Calculated properties

We ran r2SCAN on HSE06 geometries on Al-site Zn neighboring Al-site Ca (Zn$_{Al}$–Ca$_{Al}$) in w-AlN (charge -1, spin 1/2, about Cs symmetry, nucleus: Al with 4 N at 1.87 to 1.90 Å, 4.5 Å from the atom with the most spin, mean of 2 alike) (remark: rough, as it's sensitive to the k-mesh; the isotropic part lacks core polarization) and found that its isotropic ²⁷Al hyperfine coupling a is 2.29 MHz and its axial ²⁷Al hyperfine coupling b (A∥ = a + 2b) is 1.26 MHz.